- MgIr2 (P63/mmc), (10-13) surface: r²SCAN E_surf 2.05 J m⁻²
- Ba4ZrN4(110) (P-1): r²SCAN E_surf 0.59 J m⁻²
- MnFeP2(102) (Pmc2_1): r²SCAN E_surf 1.39 J m⁻²
- Ti13Co8Al9(10-14) (R3m): r²SCAN E_surf 2.28 J m⁻²
- Ag8Cd3Ge4WTe12Se4(010) (Cm): r²SCAN+rVV10 E_surf 0.38 J m⁻²
- Zn2ScSbO6 (R3), (0001) surface: r²SCAN (remark: may be polar) E_surf 1.56 J m⁻²
- La2Sc2Ge2O(001) (I4/mmm): r²SCAN+rVV10 E_surf 0.90 J m⁻²
- Sb4Te3Se3(100) (Cm): r²SCAN+rVV10 E_surf 0.16 J m⁻²
- BiSc3Te2(010) (Immm): r²SCAN+rVV10 E_surf 0.55 J m⁻²
- CsI7 (Cmcm), (130) surface: r²SCAN+rVV10 E_surf 0.12 J m⁻²
- La3Ni4P4O2 (I4/mmm), (105) surface, no spin: GGA-PBEsol E_surf 1.07 J m⁻²
- Fe2Co(116) (I4/mmm): r²SCAN E_surf 2.88 J m⁻²